Computed values

| Compound | Symmetry | Case | Method | Mean lattice thermal conductivity at 300 K by the Boltzmann equation in a learned potential [W/(m K)] | Lattice thermal conductivity in its best direction at 300 K by the Boltzmann equation in a learned potential [W/(m K)] | Lattice thermal conductivity in its worst direction at 300 K by the Boltzmann equation in a learned potential [W/(m K)] | Ratio of the best direction's lattice thermal conductivity to the worst's at 300 K by the Boltzmann equation in a learned potential | Mean lattice thermal conductivity with one isotope of each element at 300 K by the Boltzmann equation in a learned potential [W/(m K)] | Mean width of the phonons, as a share of their frequency, at 300 K by the Boltzmann equation in a learned potential [%] |
|---|---|---|---|---|---|---|---|---|---|
| CuHg2InSe4 | #8 | temperature: 300 | Boltzmann equation in PET-MAD, on a structure that the potential relaxed and DFT didn't | 0.64 | 0.79 | 0.51 | 1.55 | 0.64 | 6.77 |